r2SCAN predicts that Cᵢ–Cl_C in 4H-silicon carbide (at the h site of C, total magnetic moment 0 μ_B for q = +1 and 1 μ_B for q = 0, metastable configuration for q = +1) (remark: it has rearranged away from the named sites; from an extrapolated curve; such barriers missed their lab check, and real ones can be far lower) has a classical barrier for electron capture at charge state +1 (configuration-coordinate diagram) of 0.06 eV.

r2SCAN predicts that P_Si in zirconium silicate (ZrSiO₄) (space group I4₁/amd) (spin state with total moment 1 μB for defect charge 0 and 0 μB for defect charge -1, metastable form of the defect at charge 0) (remark: one charge is never the lowest (negative U); it has rearranged away from the named sites; a lower electronic state was found; one vibration describes it poorly; such barriers missed their lab check, and real ones can be far lower) has a classical barrier for electron capture at charge state 0 (configuration-coordinate diagram) of 0.15 eV, a Marcus barrier for electron capture in charge state 0 of 0.09 eV, a classical hole trapping barrier from configuration-coordinate potential energy curves, defect charge -1 before capture of 0.54 eV and a Marcus barrier for valence-band hole capture by the -1 charge state of 0.30 eV.

r2SCAN predicts that Pd_Ga in zinc-blende gallium arsenide (overall spin moment 3 μB when the defect charge is 0, 2 μB when it is -1) (remark: the spin is unsure; from an extrapolated curve; such barriers missed their lab check, and real ones can be far lower) has a classical barrier for electron capture at charge state 0 (configuration-coordinate diagram) of 0.32 eV and a classical hole trapping barrier from configuration-coordinate potential energy curves, defect charge -1 before capture of 0.23 eV.

DD-r2SCAN gives Ta_Hf–Sn_Hf in baddeleyite-type hafnium oxide (overall spin moment 1 μB when the defect charge is -2, 2 μB when it is -3) (remark: the pair isn't bound at some charges; such barriers missed their lab check, and real ones can be far lower) a classical barrier for electron capture at charge state -2 (configuration-coordinate diagram) of 0.02 eV and a Marcus barrier for electron capture in charge state -2 of 0.02 eV.

DD-r2SCAN predicts that Al on Si's site next to interstitial F in α-quartz SiO2 (space group P3221) (net spin 1 μB at charge +1 and 0 μB at charge 0) (remark: the same atoms are lower as another defect; the carrier changes its orbital on the way; from an extrapolated curve; such barriers missed their lab check, and real ones can be far lower) has a classical hole trapping barrier from configuration-coordinate potential energy curves, defect charge 0 before capture of 0.01 eV.

HISS gives Va_O–Y_Al in alpha-alumina (spin state with total moment 0 μB for defect charge +2 and 1 μB for defect charge +1, metastable form of the defect at charge +1) (remark: such barriers missed their lab check, and real ones can be far lower) a classical barrier for electron capture at charge state +2 (configuration-coordinate diagram) of 2.46 eV, a Marcus barrier for electron capture in charge state +2 of 1.96 eV, a classical hole trapping barrier from configuration-coordinate potential energy curves, defect charge +1 before capture of 1.43 eV and a Marcus barrier for valence-band hole capture by the +1 charge state of 1.30 eV.

r2SCAN predicts that Ni_Mg in periclase (magnesium oxide) (overall spin moment 1 μB when the defect charge is +1, 2 μB when it is 0) (remark: such barriers missed their lab check, and real ones can be far lower) has a classical barrier for electron capture at charge state +1 (configuration-coordinate diagram) of 2.09 eV.

HISS predicts that Oᵢ in A-type lanthanum oxide (spin state with total moment 0 μB for defect charge 0 and 1 μB for defect charge -1, metastable form of the defect at charge 0) (remark: a lower electronic state was found; one charge is never the lowest (negative U); one vibration describes it poorly; from an extrapolated curve; such barriers missed their lab check, and real ones can be far lower) has a classical barrier for electron capture at charge state 0 (configuration-coordinate diagram) of 0.16 eV and a Marcus barrier for electron capture in charge state 0 of 0.04 eV.